First-principles data

| Compound | Space group | System | Method | Remark | Result |
|---|---|---|---|---|---|
| osbornite (titanium(III) nitride) | - | - | TPSS | - | density of states within about 0.4 eV of the Fermi energy 0.418 states/eV per atom |
| MoRu4Co3 | Cmm2 | Ta substituting for Mo, 1 in 4 | r2SCAN | - | density of states within about 0.4 eV of the Fermi energy 0.980 states/eV per atom; spin polarization around the Fermi energy -7.77 %; net magnetic moment of the simulation cell (spin only) 16.12 Bohr magnetons; largest single-site spin moment (m<sub>max</sub>) 1.502 Bohr magnetons |
| triclinic Y<sub>3</sub>Pt<sub>8</sub>Cu | #1 | neutral O interstitial, supercell size: 36 atoms | HSE03 | - | density of states within about 0.4 eV of the Fermi energy 0.438 states/eV per atom |
| rhombohedral Ni<sub>4</sub>Ga<sub>3</sub>Ge | #146 | neutral Ge vacancy, supercell size: 32 atoms | HSE06 | - | density of states within about 0.4 eV of the Fermi energy 0.278 states/eV per atom |
| Hf3Zr3TiN7 | I4mm | P substituting for N (site 5 of 7), 7.14% P | r2SCAN | - | density of states within about 0.4 eV of the Fermi energy 0.355 states/eV per atom |
| VMo3Ge5Si3 | Pm | Al substituting for Ge (site 1 of 5), 1 in 10 | HSE06 | - | density of states within about 0.4 eV of the Fermi energy 0.266 states/eV per atom |
| monoclinic Sc<sub>6</sub>GeS<sub>5</sub> | #12 | Se replacing S (site 3 of 3), 1 out of 20 | PBEsol | - | density of states within about 0.4 eV of the Fermi energy 0.438 states/eV per atom |
| hexagonal LaRh<sub>6</sub>Ge<sub>4</sub> | #187 | neutral Ge vacancy (9-fold site), supercell size: 33 atoms | rev-vdW-DF2 | - | density of states within about 0.4 eV of the Fermi energy 0.577 states/eV per atom |
| monoclinic Au<sub>4</sub>In<sub>4</sub>Bi<sub>3</sub>Sb | #8 | - | EV93 | - | density of states within about 0.4 eV of the Fermi energy 0.409 states/eV per atom |
| rhombohedral Sb<sub>3</sub>Se<sub>4</sub> | #166 | S replacing Se (3-fold site), 1 out of 16 | LDA | - | density of states within about 0.4 eV of the Fermi energy 0.395 states/eV per atom |
| tetragonal Sc<sub>2</sub>VRh<sub>5</sub>B<sub>2</sub> | #127 | - | r2SCAN+rVV10 | - | density of states within about 0.4 eV of the Fermi energy 0.389 states/eV per atom; spin polarization around the Fermi energy 39.36 %; largest single-site spin moment (m<sub>max</sub>) 1.304 Bohr magnetons |
| Heusler FeCo<sub>2</sub>Ge | #225 | Pt replacing Ge, 1 out of 8 | TM | - | density of states within about 0.4 eV of the Fermi energy 0.502 states/eV per atom; spin polarization around the Fermi energy -19.10 %; net magnetic moment of the simulation cell (spin only) 44.02 Bohr magnetons; largest single-site spin moment (m<sub>max</sub>) 2.888 Bohr magnetons |
| ZrSc15Pt8Zn4 | R3m | - | HSE06 | - | density of states within about 0.4 eV of the Fermi energy 0.509 states/eV per atom |
| hexagonal Mg<sub>3</sub>Ru<sub>3</sub>Ga<sub>2</sub>B | #189 | - | r2SCAN+SOC | - | density of states within about 0.4 eV of the Fermi energy 0.502 states/eV per atom |
| monoclinic MgLaNi<sub>2</sub>Si<sub>2</sub> | #12 | - | r2SCAN | - | density of states within about 0.4 eV of the Fermi energy 0.571 states/eV per atom |
| cubic Ni<sub>6</sub>In<sub>2</sub>C | #225 | neutral In vacancy, supercell size: 36 atoms | PBEsol | - | density of states within about 0.4 eV of the Fermi energy 0.504 states/eV per atom |
| Ca2MgCu3As4 | P-4m2 | Au substituting for Cu (4-fold site), 1 in 12 | HSE06 | - | density of states within about 0.4 eV of the Fermi energy 0.090 states/eV per atom |
| MgTa2Pd9 | P4/mmm | neutral N interstitial, 24-atom cell | HSE06 | - | density of states within about 0.4 eV of the Fermi energy 0.215 states/eV per atom |
| trigonal Ca<sub>2</sub>Pd<sub>9</sub>Sb<sub>4</sub> | #164 | neutral native Pd interstitial, supercell size: 45 atoms | PBEsol | - | density of states within about 0.4 eV of the Fermi energy 0.477 states/eV per atom |
| NbNiCuAl | F-43m | neutral Nb vacancy, 32-atom cell | HSE06 | - | density of states within about 0.4 eV of the Fermi energy 0.245 states/eV per atom |
| tetragonal Ti<sub>2</sub>FeCoSb<sub>2</sub> | #122 | neutral Fe on the Co site, supercell size: 24 atoms | r2SCAN | doubtful | density of states within about 0.4 eV of the Fermi energy 0.392 states/eV per atom; spin polarization around the Fermi energy -75.81 %; net magnetic moment of the simulation cell (spin only) 4.99 Bohr magnetons; largest single-site spin moment (m<sub>max</sub>) 1.957 Bohr magnetons |
| tetragonal CaPtGa<sub>6</sub> | #123 | Co replacing Pt, 1 out of 4 | PBEsol | - | density of states within about 0.4 eV of the Fermi energy 0.306 states/eV per atom |
| rhombohedral Ga<sub>5</sub>N<sub>4</sub>P | #160 | neutral Ga vacancy (site 2 of 5), supercell size: 30 atoms | PBEsol | - | density of states within about 0.4 eV of the Fermi energy 0.266 states/eV per atom |
| orthorhombic Y<sub>3</sub>GaSi<sub>3</sub> | #44 | - | PBEsol | - | density of states within about 0.4 eV of the Fermi energy 0.452 states/eV per atom |
| Ir5Pt3Ni2 | Cm | - | PBEsol | - | density of states within about 0.4 eV of the Fermi energy 1.355 states/eV per atom; spin polarization around the Fermi energy -5.51 %; largest single-site spin moment (m<sub>max</sub>) 0.294 Bohr magnetons; ΔH<sub>mix</sub> relative to Ir<sub>4</sub>Ni (R-3m) and Pt<sub>4</sub>Ni (R-3m) 49.18 meV atom⁻¹ |
| cubic Hf<sub>3</sub>Si | #223 | Ge replacing Si, 12.5% Ge substitution | r2SCAN | - | density of states within about 0.4 eV of the Fermi energy 1.013 states/eV per atom |
| L12 trinickel silicide | - | Be replacing Ni, 1 out of 24 | OFR2 | - | density of states within about 0.4 eV of the Fermi energy 0.470 states/eV per atom |
| monoclinic Ba<sub>3</sub>LaO<sub>4</sub> | #12 | - | r2SCAN | - | density of states within about 0.4 eV of the Fermi energy 0.236 states/eV per atom |
| triclinic MoCuAl<sub>10</sub> | #2 | - | r2SCAN | - | density of states within about 0.4 eV of the Fermi energy 0.469 states/eV per atom |
| CaMg6Y | P-6m2 | neutral Y-on-Mg antisite (site 1 of 2), 48-atom cell | LDA | - | density of states within about 0.4 eV of the Fermi energy 0.681 states/eV per atom |
| tetragonal ZnMnAsO | #99 | neutral native As interstitial, supercell size: 32 atoms | r2SCAN+rVV10 | doubtful | density of states within about 0.4 eV of the Fermi energy 0.267 states/eV per atom |
| orthorhombic Ba<sub>2</sub>CuO<sub>3</sub> | #71 | Ta replacing Cu, 1 out of 5 | r2SCAN+rVV10+SOC | - | density of states within about 0.4 eV of the Fermi energy 0.144 states/eV per atom |